DFT results

HSE06 on r2SCAN geometries run on a-InGaZnO4 at a low density of 5.24 g/cm³, O atom (bonded to 3 In and 1 Ga; 3.06 Å from the defect) at interstitial H (charge +1; as a hydroxyl; nearest metals Zn at 2.4 Å, Zn at 2.4 Å, In at 2.7 Å, In at 2.7 Å and In at 2.7 Å) (remark: such values missed their lab check; a learned potential made the glass) finished: quadrupole coupling C_Q of ¹⁷O = -2.49 MHz